Task: estimate the HSE06 on r2SCAN+rVV10 geometries result for a free-standing (111) film of 2 cation layers cut from monoclinic (P21/c) Hf0.5Zr0.5O2 (Hf and Zr in alternate planes, bare) (remark: this method missed its lab check; the k-mesh can miss a band edge).
Answer: average bulk-referenced IP of the two surfaces 7.97 eV

Q: What does one-shot HSE06 on r2SCAN+rVV10 orbitals and geometries give for a freestanding (100)-oriented antipolar Pbca ZrO2 thin film with a thickness of 6 cation layers (indexed on a 10.1 × 5.3 × 5.1 Å cell, 2×1 cell, bare) (remark: not checked against measurements; the k-mesh can miss a band edge)?
A: The ionization energy averaged over both surfaces is 8.66 eV, the electron affinity E_vac − EC (avg. of both sides) is 3.45 eV and the calculated electronic band gap (counting any surface states) is 5.22 eV.

Task: estimate the HSE06 on r2SCAN+rVV10 geometries result for a polar o-phase (Pca21) HfO2 (010) film with 4 layers of metal ions and vacuum on both sides (polar axis c, with 2 H2O taken up on each face per 26 Å² cell) (remark: this method missed its lab check; sensitive to the arrangement of H; the k-mesh can miss a band edge).
Answer: average bulk-referenced IP of the two surfaces 8.05 eV